DFT results

crystal	symmetry	system	theory	remark	result
trigonal IrPb6O	P-31m, No. 162	-	DFT (PBEsol)	-	D(E) averaged from about 0.2 eV below to about 0.2 eV above EF 0.637 states/eV per atom; Voigt–Reuss–Hill shear modulus 7.36 GPa; Hill-averaged Young's modulus 20.98 GPa; C11 69.81 GPa; C12 47.31 GPa; C13 32.92 GPa
BaNbSb2	R-3m	-	DFT (PBEsol)	-	D(E) averaged from about 0.2 eV below to about 0.2 eV above EF 0.743 states/eV per atom; average band velocity magnitude at EF 2.983 10⁵ m/s; Voigt–Reuss–Hill shear modulus 28.98 GPa; Hill-averaged Young's modulus 75.16 GPa; C11 93.82 GPa; C12 29.73 GPa
trigonal ordered In0.5Al0.5S0.25Te0.75	P3m1, No. 156	+2% biaxial strain in the (0001) plane	rev-vdW-DF2	-	cell volume per atom 32.2 Å^3/atom
cubic SnPtBa	P213, No. 198	-	PET-OMat-S (machine-learned potential)	-	cell volume per atom 31.4 Å^3/atom
orthorhombic PtFeO4	Imm2, No. 44	-	GAM	-	formation energy -0.50 eV/atom
tetragonal potassium hexafluoroaluminate	I4/mmm, No. 139	-	r2SCAN meta-GGA	-	electron effective mass m* 0.59 m0
MoWCo4Ni2	Cmmm	-1.2% biaxial strain in the (010) plane	BLYP	-	D(E) averaged from about 0.2 eV below to about 0.2 eV above EF 1.134 states/eV per atom
trigonal NiCo4Rh	P3m1, No. 156	-	DFT (PBEsol)	-	ρ_calc 9.915 g cm⁻³; mean nearest-neighbour distance 2.448 Å; unit-cell edge length a 2.527 Å; c-axis length 12.03 Å; mean distance between the rhodium site and the 12 closest atoms 2.548 Å
hexagonal dihafnium selenide	P63/mmc, No. 194	-	PET-MAD-S 1.6 (machine-learned potential)	-	formation energy -0.93 eV/atom
orthorhombic AgPAsN	I212121, No. 24	-	HSE06 hybrid DFT	doubtful: it includes the strain energy of another functional's geometry	formation energy 0.06 eV/atom
cubic WSnCu6Se8	F-43m, No. 216	-	PET-OMAD-S (machine-learned potential)	-	bulk elastic modulus 52 GPa
V2PdCu	P4/mmm	-	DFT (PBEsol)	-	C13 158.8 GPa; C33 304.7 GPa; C44 123.6 GPa; Poisson's ratio (Hill) 0.332
Si2CO6	C222	-	DFT (PBEsol)	doubtful	hole effective mass (harmonic mean over directions) 2.431 m0
monoclinic Zr5Al15La3O37	Cc, No. 9	-	DFT (PBEsol)	doubtful: the cell isn't fully relaxed	cell volume per atom 11.0 Å^3/atom
hexagonal AlZnTi	P63/mmc, No. 194	-1% uniaxial strain along [1-100]	MACE-MPA-0 (machine-learned potential)	-	cell volume per atom 15.2 Å^3/atom
rhombohedral CrB3	R-3m, No. 166	-	TM	-	D(E) averaged from about 0.2 eV below to about 0.2 eV above EF 0.357 states/eV per atom